Calculated properties

With r2SCAN+rVV10, we obtain for Hg2SeS (001) (P-4m2) a surface energy σ of 0.28 J m-2. With r2SCAN+rVV10, we obtain for the (130) surface of NaSn3Te4 (Cmmm) a surface energy σ of 0.39 J m-2. Calculations on VCo2Ni (01-12) (R-3m) with PBEsol yield a surface energy σ of 3.08 J m-2. Calculations on Ga3AsTe2Se (001) (Cm) with r2SCAN+rVV10 yield a surface energy σ of 0.59 J m-2. With r²SCAN, we obtain for the (111) surface of Hf2MnIr (Fm-3m) (no spin) a surface energy σ of 2.89 J m-2. Calculations on the (110) surface of NiRh2 (Immm) with r²SCAN yield a surface energy σ of 2.03 J m-2. Calculations on MnFe2Co3 (10-13) (P-3m1) with r²SCAN yield a surface energy σ of 2.82 J m-2. With r²SCAN, we obtain for the (120) surface of CdGeN2 (Pna21) a surface energy σ of 1.63 J m-2.